Calculated properties

When NaScS2 [R-3m] is calculated with PBEsol, the stiffness matrix element C44 is 32.14 GPa, the ω_max(Γ) of the simulation cell is 340.2 1/cm, the VRH Poisson's ratio is 0.232, the speed of sound (longitudinal, polycrystalline) is 6.130 km s⁻¹, the aggregate shear-wave velocity VS is 3.620 km s⁻¹ and the θD from elastic constants is 442.4 K.

When HfOS [P2_13, No. 198] is calculated with PBEsol, the stiffness matrix element C44 is 63.85 GPa, the VRH Poisson's ratio is 0.323, the speed of sound (longitudinal, polycrystalline) is 5.296 km s⁻¹, the aggregate shear-wave velocity VS is 2.706 km s⁻¹ and the θD from elastic constants is 367.0 K.

We ran PBEsol on CdHgSe2 [P-4m2] and found that its stiffness matrix element C44 is 21.75 GPa, its VRH Poisson's ratio is 0.371, its speed of sound (longitudinal, polycrystalline) is 3.230 km s⁻¹, its aggregate shear-wave velocity VS is 1.462 km s⁻¹ and its θD from elastic constants is 160.4 K.

When ZrNbC2 [P-3m1] is calculated with MACE-MPA-0 (machine-learned potential), the stiffness matrix element C44 is 85.79 GPa, the VRH Poisson's ratio is 0.314, the speed of sound (longitudinal, polycrystalline) is 7.450 km s⁻¹, the aggregate shear-wave velocity VS is 3.877 km s⁻¹ and the θD from elastic constants is 552.0 K.

We ran PBEsol on full-Heusler SnNi2Ti (pressure: 6 GPa) and found that its stiffness matrix element C44 is 91.41 GPa and its VRH Poisson's ratio is 0.389.

When CsCl-type TlLa [Pm-3m, No. 221] is calculated with LDA, the stiffness matrix element C44 is 30.12 GPa and the VRH Poisson's ratio is 0.385.

We ran PET-MAD-S 1.6 (machine-learned potential) on LaScInN3 (lanthanum scandium indium nitride) [I4mm, No. 107] and found that its stiffness matrix element C44 is 62.57 GPa, its VRH Poisson's ratio is 0.283, its speed of sound (longitudinal, polycrystalline) is 5.901 km s⁻¹, its aggregate shear-wave velocity VS is 3.245 km s⁻¹ and its θD from elastic constants is 441.9 K.

When TiMoN [P3m1] is calculated with PET-OMat-S (machine-learned potential), the stiffness matrix element C44 is 70.56 GPa, the VRH Poisson's ratio is 0.300, the speed of sound (longitudinal, polycrystalline) is 7.130 km s⁻¹, the aggregate shear-wave velocity VS is 3.808 km s⁻¹ and the θD from elastic constants is 548.7 K.

We ran PBEsol on zinc-blende BP [F-43m, No. 216] (pressure: 5 GPa) and found that its stiffness matrix element C44 is 197.4 GPa, its VRH Poisson's ratio is 0.152, its speed of sound (longitudinal, polycrystalline) is 11.58 km s⁻¹, its aggregate shear-wave velocity VS is 7.415 km s⁻¹ and its θD from elastic constants is 1083 K. Measurements on BP (F-43m) at ambient pressure find a Poisson's ratio of 0.19 and a Debye temperature of 985 K. Measurements on BP (zincblende, F-43m) at ambient pressure find a C44 of 160 GPa (298 K, Brillouin scattering).

When AlB2-type ScB2 [P6/mmm, No. 191] (pressure: 10 GPa) is calculated with PET-OMAD-S (machine-learned potential), the stiffness matrix element C44 is 200.1 GPa, the VRH Poisson's ratio is 0.131, the speed of sound (longitudinal, polycrystalline) is 11.06 km s⁻¹, the aggregate shear-wave velocity VS is 7.203 km s⁻¹ and the θD from elastic constants is 1117 K. As measured, ScB2 (AlB2 type, P6/mmm) at ambient pressure has a Debye temperature of 1020 K.

When ordered Ta0.5Nb0.5C [P-6m2, No. 187] is calculated with PET-OMAD-S (machine-learned potential), the stiffness matrix element C44 is 80.26 GPa, the VRH Poisson's ratio is 0.304, the speed of sound (longitudinal, polycrystalline) is 6.234 km s⁻¹, the aggregate shear-wave velocity VS is 3.311 km s⁻¹ and the θD from elastic constants is 490.4 K.

When LaHg2 [P6/mmm] is calculated with PET-OMAD-S (machine-learned potential), the stiffness matrix element C44 is 21.88 GPa, the VRH Poisson's ratio is 0.310, the speed of sound (longitudinal, polycrystalline) is 2.781 km s⁻¹, the aggregate shear-wave velocity VS is 1.458 km s⁻¹ and the θD from elastic constants is 165.8 K.

We ran SevenNet-l3i5+D3(BJ) (machine-learned potential) on HfSiC2 [P3m1, No. 156] and found that its stiffness matrix element C44 is 29.56 GPa, its VRH Poisson's ratio is 0.386, its speed of sound (longitudinal, polycrystalline) is 5.554 km s⁻¹, its aggregate shear-wave velocity VS is 2.395 km s⁻¹ and its θD from elastic constants is 340.1 K.

We ran PET-OMat-S (machine-learned potential) on Pd2CuSb (palladium copper antimonide) [P3m1, No. 156] and found that its stiffness matrix element C44 is 52.04 GPa, its VRH Poisson's ratio is 0.393, its speed of sound (longitudinal, polycrystalline) is 3.703 km s⁻¹, its aggregate shear-wave velocity VS is 1.557 km s⁻¹ and its θD from elastic constants is 202.3 K.

When GaBAs2 [P-4m2, No. 115] is calculated with PET-OMAD-S (machine-learned potential), the stiffness matrix element C44 is 69.64 GPa, the VRH Poisson's ratio is 0.243, the hardness (Vickers, empirical estimate) is 8.643 GPa, the speed of sound (longitudinal, polycrystalline) is 5.606 km s⁻¹, the aggregate shear-wave velocity VS is 3.264 km s⁻¹ and the θD from elastic constants is 412.9 K.

We ran MACE-MPA-0 (machine-learned potential) on NaNGeO [R3m, No. 160] and found that its stiffness matrix element C44 is 3.04 GPa and its VRH Poisson's ratio is 0.325.